Computed values

Q: What does PBE+D3(BJ) give for a freestanding sheet of WSSe (double layer, interlayer rotation 180°, S at the Se top site)?
A: The theoretical E_gap is 1.09 eV.

Q: What does HSE06 give for KLaRu2O6 (P4/mmm)?
A: The theoretical E_gap is 0.00 eV.

Q: What does GGA-PBE give for a freestanding sheet of ordered In₀.₅Ga₀.₅O (bilayer, 180° twist, O above a hollow site) (remark: doubtful: the smearing may have much effect on the result)?
A: The theoretical E_gap is 0.25 eV.

Task: estimate the MS2 result for a freestanding sheet of SnS₂ (2L, parallel, top-layer S over bottom-layer Sn).
Answer: theoretical E_gap 1.74 eV